{"formula": "Mo3Ga2B2", "sg": "Immm, orthorhombic", "xc": "HSE12s", "density of states within about 0.4 eV of the Fermi level [states/eV per atom]": 0.523}
{"formula": "CeMo2CSi2", "sg": "P4/mmm", "case": "neutral Ce vacancy, 24-atom cell", "xc": "HSE03", "density of states within about 0.4 eV of the Fermi level [states/eV per atom]": 0.476}
{"formula": "NbMo11Al4", "sg": "Amm2, orthorhombic", "xc": "HSE", "density of states within about 0.4 eV of the Fermi level [states/eV per atom]": 0.317}
{"formula": "GeSiCSn", "sg": "Pm", "case": "neutral C vacancy (next to 1 Si), 32-atom cell", "xc": "HSE", "density of states within about 0.4 eV of the Fermi level [states/eV per atom]": 0.125}